Compound & System & Method & Remark & Result \\
\hline
the reaction Al(CH3)3* → Al(CH3)2* + CH3* on Ru(10-15) precovered with 7.4 CH3 per nm² & 1.35 nm² cell & r²SCAN+rVV10//rev-vdW-DF2 & the same calculation in rev-vdW-DF2 missed its lab check on clean surfaces' barriers; a bond is so stretched that an adsorbate may be little more than its pieces; the layer rearranges into a higher form than its reference, and a lower one may exist; an adsorbed state may be short-lived & activation energy from the adsorbed reactant 0.33 eV \\
the reaction SiH2Cl2* → SiHCl2* + H* on Si-terminated TaSi2(10-12) precovered with 17.7 Ta per nm² & 1.53 nm² cell & optB88-vdW//rev-vdW-DF2 & the same calculation in rev-vdW-DF2 missed its lab check on clean surfaces' barriers; the surface itself rearranges; an adsorbed state may be short-lived; it may split as it lands; the layer has a lower arrangement that the search missed; the barrier may be far too high, as the path may not begin at the reactant's lowest pose; the saddle is mainly another motion than the bond's breaking; further bonds break past the saddle & activation energy from the adsorbed reactant 2.65 eV \\
cyclo[CH₂CH₂CH₂CHCH]* ⟶ cyclo[CH₂CH₂CHCHCH]* + H* on Ni₂Al₃(10-11) with Al termination & - & RPBE//rev-vdW-DF2 & - & activation energy from the adsorbed reactant 1.08 eV; apparent activation energy relative to the gas-phase reactant 0.30 eV \\
decomposition step of surface-bound cyclic CH₂CH₂CH₂CH₂CH₂CH to cyclic CH₂CH₂CH₂CH₂CHCH plus adsorbed H on Rh(100) & - & RPBE//rev-vdW-DF2 & - & activation energy from the adsorbed reactant 0.32 eV \\
the reaction CHNH* → HCN* + H* on Al/Ru-terminated RuAl(110) & - & rev-vdW-DF2 & this method missed its lab check & activation energy from the adsorbed reactant 1.21 eV \\
reaction SiI₃OC(CH₃)(CHC(CH₃)(O))* → SiI₂OC(CH₃)(CHC(CH₃)(O))* + I* at the Ni/Si-terminated NiSi(010) surface, with lattice constants b < a < c & - & optB88-vdW//rev-vdW-DF2 & the same calculation in rev-vdW-DF2 missed its lab check; a lower, chelated state may have been missed; the barrier may be too low, as DFT didn't follow the whole path; it probably has a faster way to split & activation energy from the adsorbed reactant 0.30 eV \\
CH₃CH₂I* dissociation to CH₂CH₂I* and H* on the Ir(111) surface with 1.9 preadsorbed EtCp ligands per nm² & 1.61 nm² cell & r²SCAN+rVV10//rev-vdW-DF2 & the same calculation in rev-vdW-DF2 missed its lab check on clean surfaces' barriers; further bonds break past the saddle & activation energy from the adsorbed reactant 0.29 eV; reverse E_a relative to isolated adsorbed products 0.35 eV \\
the reaction SiH2Cl2* → SiHCl2* + H* on Si-terminated CoSi2(111) precovered with 1.3 iPr-amd per nm² & 1.49 nm² cell, iPr-amd: N,N'-diisopropylacetamidinate & optB88-vdW//rev-vdW-DF2 & the same calculation in rev-vdW-DF2 missed its lab check on clean surfaces' barriers & activation energy from the adsorbed reactant 0.91 eV; reverse E_a relative to isolated adsorbed products 1.82 eV; apparent activation energy relative to the gas-phase reactant 0.41 eV \\
reaction Al(EtCp)* → Al* + (EtCp)* on Al-terminated NiAl(100) & - & optB88-vdW//rev-vdW-DF2 & the same calculation in rev-vdW-DF2 missed its lab check; an adsorbate's ring lies on the surface, and has nearly left its metal; the barrier may be far too high, as the path may not begin at the reactant's lowest pose & activation energy from the adsorbed reactant 0.52 eV \\
elementary step AlH₂(acac)(ads) → AlH(acac)(ads) + H(ads) on Co(0001) & acac: acetylacetonate & RPBE//rev-vdW-DF2 & the reactant is unbound in this method, so this means little & activation energy from the adsorbed reactant 0.01 eV \\
reaction CH₃C(O)CHC(CH₂)O* → CH₃C(O)CHCCH₂* + O* on Si-terminated IrSi(011) (axes b < a < c) precovered with 15.3 Si per nm² & 1.57 nm² cell & rev-vdW-DF2 & this method missed its lab check on clean surfaces' barriers; the surface itself rearranges; an adsorbed state may be short-lived; the barrier may be too high, as the path starts above the reactants' lowest state; the layer is metastable & activation energy from the adsorbed reactant 1.11 eV \\
SiH(CH₃)₃(ads) → SiH(CH₃)₂(ads) + CH₃(ads) on I-covered Mo(110), initial I coverage 5.3 atoms nm⁻² & 1.12 nm² cell & RPBE//rev-vdW-DF2 & the barrier may be too high, as the path starts above the reactants' lowest state; the layer rearranges into a higher form than its reference, and a lower one may exist; only an estimate, as no saddle converged; the reactant is unbound in this method, so this means little & activation energy from the adsorbed reactant 2.45 eV \\
reaction NO* → N* + O* on Al-terminated D023-ZrAl₃(110) & - & r²SCAN+rVV10//rev-vdW-DF2 & the same calculation in rev-vdW-DF2 missed its lab check & activation energy from the adsorbed reactant 0.21 eV \\
reaction Hf(NH3)Cp2* → Hf(NH3)(Cp)* + (Cp)* on Hf/N-terminated HfN(100) & - & RPBE//rev-vdW-DF2 & the barrier may be far too high, as the path may not begin at the reactant's lowest pose & activation energy from the adsorbed reactant 0.34 eV \\
the reaction SiN(CH3)2* → N(CH3)2* + Si* on Ru/Si-terminated CsCl-type RuSi(110) precovered with 6.2 C per nm² & 0.97 nm² cell & RPBE//rev-vdW-DF2 & the surface itself rearranges; the layer rearranges into a higher form than its reference, and a lower one may exist; an adsorbed state may be short-lived; the saddle has no imaginary mode on a rigid slab; may include a further rebuilding of the surface; the barrier may be too low, as DFT didn't follow the whole path; the saddle is mainly another motion than the bond's breaking & activation energy from the adsorbed reactant 0.72 eV \\
P(CH₃)₃(ads) → P(CH₃)₂(ads) + CH₃(ads) on η2-phase CuAl(001), Al/Cu-terminated, Miller indices referred to axes b < c < a & - & RPBE//rev-vdW-DF2 & - & activation energy from the adsorbed reactant 1.86 eV; apparent activation energy relative to the gas-phase reactant 1.24 eV \\